1. Au3Ba5 (#140): r²SCAN interstitial electron count per f.u. 0.06
2. Bi3La3Ca2 (#193): r2SCAN+rVV10 interstitial electron count per f.u. 0.26
3. Zn15Mg2Y2 (#166): r²SCAN interstitial electron count per f.u. 0.06
4. Ba9In3O2 (P-3m1): r²SCAN interstitial electron count per f.u. 0.37
5. Ni6Sc12Te (#204): r²SCAN interstitial electron count per f.u. 0.81
6. Ca5C2Se (#8): r²SCAN interstitial electron count per f.u. 0.48
7. NiCoTi4 (#216): r²SCAN interstitial electron count per f.u. 0.03
8. MnSr4N4 (#2): r²SCAN interstitial electron count per f.u. 0.27
9. Ca5CrN5 (C2/m): r²SCAN interstitial electron count per f.u. 0.42
10. Y2OBr3 (C2/m): r2SCAN+rVV10 interstitial electron count per f.u. 0.16
11. BiSn2Ba5 (#140): r²SCAN interstitial electron count per f.u. 0.21
12. Ca9Fe2N8 (C2/m): r²SCAN interstitial electron count per f.u. 0.52